Computed values

HSE06 gives InGa5N5Sb (P3m1) a density of states within about 0.4 eV of the Fermi level of 0.083 states/eV per atom.

SevenNet-l3i5 (machine-learned potential) predicts that SnSe2O6 (P21/c) (-2.4% (100) biaxial strain) has a volume of 16 Å³ per atom.

r²SCAN predicts that CaSnTe2 (R-3m) has a volume of 33 Å³ per atom.

HISS predicts that Rb2GaH5 (I4mm) (at the lattice parameters of Rb2AuH5) has a calculated smallest direct gap of 2.432 eV.

r²SCAN gives TaSi4GeC4 (Cm) (remark: without LO-TO splitting) a highest zone-center phonon frequency of 820 cm⁻¹.

r²SCAN gives CsTaOBr2Cl2 (C2) a highest zone-centre vibration of the computed cell of 632.4 cm⁻¹ and an energy of mixing from CsTaOCl4 and CsTaOBr4 in the C2 structure of -6.301 meV/atom.

PBEsol predicts that Hf6W3PdAu2 (Cmmm) has a density of states within about 0.4 eV of the Fermi level of 0.738 states/eV per atom, a shear modulus (Hill average) of 60.73 GPa, a Young's modulus (Hill average) of 163.0 GPa, a highest zone-centre vibration of the computed cell of 168.4 cm⁻¹, an energy of mixing from Hf2WPd and Hf2WAu in the P4/mmm structure of 3.050 meV/atom and a Poisson's ratio (Hill average) of 0.342.

PBEsol0 predicts that Al3NPAs (Imm2) (-1% biaxial strain in the (001) plane) has a calculated smallest direct gap of 1.695 eV.

r²SCAN gives Ba5Bi2OS (P4/mmm) (remark: without LO-TO splitting) a highest zone-center phonon frequency of 253 cm⁻¹.

r²SCAN+D3(BJ) predicts that Ti2HgCl4 (C2/m) has a volume of 24 Å³ per atom.

r²SCAN+rVV10+SOC gives ordered Mg0.25Cd0.5Zn0.25Te (R3m) a formation energy of -0.6 eV per atom.

PBEsol gives NbW5Ta2 (I4/mmm) (at the lattice parameters of NbW5Mo2) a resistivity from phonons at 300 K (in the basal plane) of 3.384 μΩ cm, a resistivity from phonons at 300 K (along c) of 3.346 μΩ cm, an electron-phonon coupling constant λ of 0.193 and an electrons' mean free path at 300 K of 24.73 nm.